Calculated properties

formula	space group	case	theory	remark	result
Mn2Ge	#194	substitutional Fe impurity at the Ge site (Fe_{Ge}), 1 in 12	PBEsol	-	density of states within about 0.4 eV of the Fermi level 1.009 states/eV per atom; spin polarisation near the Fermi level -1.79 %; net spin moment of the cell 47.45 μB; largest spin moment on one atom 2.080 μB
ScNbPd14	#123	-	r2SCAN+SOC	-	density of states within about 0.4 eV of the Fermi level 0.908 states/eV per atom
HfTiSe3Te	Pm	-	vdW-DF3-opt2	-	density of states within about 0.4 eV of the Fermi level 0.328 states/eV per atom
B2 CoAl	#221	substitutional Pb impurity at the Co site (Pb_{Co}), 1 in 16	TM	doubtful	density of states within about 0.4 eV of the Fermi level 0.469 states/eV per atom; spin polarisation near the Fermi level 12.38 %; net spin moment of the cell 3.006 μB; largest spin moment on one atom 0.619 μB
Fe2CoPt3	#123	-	PBEsol	-	density of states within about 0.4 eV of the Fermi level 0.924 states/eV per atom; spin polarisation near the Fermi level -40.01 %; largest spin moment on one atom 2.852 μB
Sr2Au3	Cmcm	-	r²SCAN	-	density of states within about 0.4 eV of the Fermi level 0.399 states/eV per atom
ZrMo2ReS8	Pmm2	Fe substituting for Mo (site 2 of 2), 1 in 4	r²SCAN	-	density of states within about 0.4 eV of the Fermi level 0.338 states/eV per atom
YSc2Zn	#99	neutral Zn-on-Sc antisite (Zn_{Sc}) (13-fold site), 32-atom cell	PBEsol	-	density of states within about 0.4 eV of the Fermi level 1.346 states/eV per atom